Simulation summary

At the PBEsol+D3 level, a two-dimensional crystal of indium monoselenide (InSe) (R3m) (2 layers) shows an ionization energy of 5.6 eV.